Computed values

Within ωB97X-D3(BJ), the transition state for the gas-phase protolysis reaction BBr$_3$ + HCl → BBr$_2$Cl + HBr (on the singlet potential energy surface) is found to have a d(H–Br) of the forming bond of 1.68 Å and a Mayer's bond order for the nascent hydrogen-bromine bond of 0.48. the transition state of the gas-phase protolysis MoO2Br2 + HN(CH3)2 → MoO2(N(CH3)2)Br + HBr (on the singlet potential energy surface) was studied in ωB97X-D3(BJ), where its d(H–Br) of the forming bond equals 1.61 Å and its Mayer's bond order for the nascent hydrogen-bromine bond equals 0.70.